{"formula": "BaB₂O₃F₂", "sg": "No. 157", "xc": "an optimally tuned hybrid with spin-orbit coupling", "theoretical band gap [eV]": 10.6}
{"formula": "BaSi₆ON₈", "sg": "No. 44", "xc": "DD-r2SCANH with spin-orbit coupling", "excess of the least direct gap over the band gap by DD-r2SCANH [eV]": 0.10}
{"formula": "Cs₅Fe₂O₆", "sg": "No. 12", "xc": "r2SCAN+rVV10", "magnetic moment [μB per atom]": 0.0}
{"formula": "SrIn4", "sg": "C2/m", "xc": "r²SCAN", "formation energy [eV per atom]": -0.4}
{"formula": "K₃InBr₄", "sg": "No. 221", "xc": "r2SCAN+rVV10", "density [g/cm³]": 3.28, "energy above competing phases [meV/atom]": 15, "cohesive energy [eV/atom]": 3.07}
{"formula": "Ta₂NbI₇", "sg": "No. 71", "case": "no spin", "xc": "r2SCAN+rVV10", "volume [Å³ per atom]": 35}
{"formula": "As₂O₃", "sg": "No. 150", "xc": "r2SCAN+D4", "magnetic moment [μB per atom]": 0.0}
{"formula": "cinnabar-type HgTe", "experiment": "HgTe (F-43m): density = 8.17 g/cm³, cohesive energy = 295 kJ/mol (heats of formation)", "xc": "r2SCAN+rVV10", "density [g/cm³]": 8.84, "energy above competing phases [meV/atom]": 9, "cohesive energy [eV/atom]": 1.78}
{"formula": "P₄O₈", "sg": "No. 15", "xc": "HSE06+D3", "volume [Å³ per atom]": 13}
{"formula": "NaSnN", "sg": "P63mc", "xc": "vdW-DF-cx", "formation energy [eV per atom]": -0.2}
{"formula": "NaTl₂YF₆", "sg": "No. 225", "xc": "GGA-PBE", "shear modulus [GPa]": 15.5, "Young's modulus [GPa]": 40}
{"formula": "Cu₂Zn₂Al₄Te₉", "sg": "No. 1", "xc": "r2SCAN+rVV10", "density [g/cm³]": 5.18, "energy above competing phases [meV/atom]": 11, "cohesive energy [eV/atom]": 3.36}
{"formula": "Lu₁₀O₁₁(SeO₃)₄", "sg": "No. 1", "xc": "HSE06", "volume [Å³ per atom]": 14}
{"formula": "zircon-type PaGeO₄", "xc": "r²SCAN", "density [g/cm³]": 7.29}
{"formula": "SrEuNI", "sg": "No. 12", "xc": "r²SCAN", "formation energy [eV per atom]": -1.3}
{"formula": "LuTeI", "sg": "R3m", "xc": "r2SCAN+rVV10", "volume [Å³ per atom]": 36}